Computed values

1. VWSSe$_{3}$ [P3m1, No. 156], +1% biaxial strain parallel to (0001): DFT (PBE) net magnetic moment μ 0.15 Bohr magnetons per atom
2. rock salt tin monocarbide: r2SCAN meta-GGA B$_{0}$ 149 GPa